First-principles data

According to r2SCAN+U, the (100) surface of Mn2TiO4 [P4322] (ending in half a plane of O over 2 Mn and, on the other side, ending in half a plane of O over Mn3Ti) has a mean E_surf of 1.22 J/m^2, an unoccupied surface-state depth (E_c − E_ss) of 0.36 eV and a directionally averaged mean tensile surface stress f of 0.9 N/m.

According to r²SCAN, Br(i) diffusion in garnet Y3Al5O12 (charge state +1) has a ΔE_m for 3D migration of 1.01 eV.

According to r²SCAN, the (110) intermetallic Ti4AlBi2 surface [I4/mcm, No. 140] (terminated by half a layer of Bi over 2 Ti) has an E_surf of 0.87 J/m^2.

According to r²SCAN, the (Te(As)–In(Ga)) defect complex in ZB GaAs has a pair binding energy for In(Ga)^0 + Te(As)^+1 → (In(Ga)–Te(As))^+1 (positive = bound) of -0.01 eV.

At the r2SCAN with HSE06 band edges level, Ta(In) in Sr2InTaO6 (strontium indium tantalum oxide) [C2/m, No. 12] (optimal growth conditions for forming the defect) shows a formation energy in the +2 charge state with the Fermi level at the valence band maximum of -7.07 eV, a formation energy in the +1 charge state with the Fermi level at the valence band maximum of -2.18 eV, a formation energy in the 0 charge state with the Fermi level at the valence band maximum of 2.90 eV and a formation energy in the -1 charge state with the Fermi level at the valence band maximum of 8.03 eV.

According to r2SCAN with HSE06 band edges, Cd(Na) in Na4CdU3N8 (sodium cadmium uranium nitride) [R-3m, No. 166] (Wyckoff position 3a (0, 0, 0)) has a zero-phonon line (ZPL) for hole capture at q = 0 of 1.42 eV, a reorganization energy for hole capture by the q = 0 defect of 0.19 eV, a peak emission energy E_em for hole capture at charge 0 (if radiative) of 1.23 eV and an emission bandwidth at 300 K for hole capture by a center of charge 0 of 0.23 eV.

According to HSE, V(O) in beta-Ga2O3 has a total magnetic moment in charge state +2 of 0 μB and a total magnetic moment in charge state 0 of 0 μB.

According to r2SCAN+rVV10 with HSE06 band edges, Zr(Sc) in CdSc2Se4 (cadmium scandium selenide) [Fd-3m, No. 227] (optimal growth conditions for forming the defect) has a formation energy in the +1 charge state with the Fermi level at the valence band maximum of -1.12 eV and a formation energy in the 0 charge state with the Fermi level at the valence band maximum of 0.23 eV.